Formula  Symmetry  Case  Method  Formation energy with respect to competing phases (LDA) [meV/atom]
tetragonal Lu2InSi2  P4/mbm  compare: mixture  LDA against the same mixture  23
cubic ScCoRuSi  F-43m  compare: mixture  LDA against the same mixture relaxed again  -5
Zr2O3  P-4m2  compare: mixture  LDA against the same mixture relaxed again  -25
orthorhombic NaHgVO4  Imma  compare: mixture  LDA against the same mixture relaxed again  -7